Calculations on an O vacancy with added F near the interface of HfO2/SiO2 on Si0.75Ge0.25(001) strained to Si (on the amorphous SiO2 side, 0.1 Å from interface 1 between SiO2 and the top (001) face of Si0.75Ge0.25) with hybrid DFT (HSE06) (remark: one site in one model; this method missed its lab check) yield a transition level above valence band of Si0.75Ge0.25 (+1/-1) of 0.52 eV.

With HISS, we obtain for a Si monovacancy in the vicinity of the Si0.75Ge0.25(001)/SiO2 interface with Si0.75Ge0.25 biaxially strained to the Si lattice parameter (depth in Si0.75Ge0.25 = 4.8 Å relative to interface 2, first-shell neighbours 1×Ge, 3×Si) (remark: one site in one model; one charge is only metastable; a nearby site is lower; a lower state of another sort isn't counted; includes a wider rearrangement of the stack; the same calculation in HSE06 missed its lab check) a transition level above valence band of Si0.75Ge0.25 (-1/-2) of 1.29 eV.

Calculations on a Ge vacancy near the interface of pseudomorphic Si0.75Ge0.25 on Si(001) (0.7 Å into the Si0.75Ge0.25 from interface 1, at a site bonded to 4 Si) with HISS (remark: one site in one model; one charge is only metastable; a nearby site is lower; a lower state of another sort isn't counted; the same calculation in HSE06 missed its lab check) yield a transition level above valence band of Si0.75Ge0.25 (+2/+1) of -0.08 eV.